First-principles data

(100) silicon substrate, originally bare with buckled dimers in a p(2×2) pattern, that has taken up 1.7 × 10¹⁴ H atoms cm⁻², recoil ejection of H from the surface, kick along the outward normal to the H atom, which has 1 H-Si bond to the surface and is outermost, 1.18 nm² cell at 0 K, one trajectory after a recoil of 3.689 eV; r²SCAN molecular dynamics; max. H restoring force: 2.90 eV/Å; hydrogen height increase Δh at peak force: 0.53 Å; polar angle of the outgoing velocity as the H comes free: 27 °; in-plane kinetic energy of H on leaving the surface: 0.05 eV; substrate kinetic energy as the hydrogen atom escapes from the surface: 0.03 eV; displacement of the most displaced slab atom as the hydrogen atom clears the surface: 0.08 Å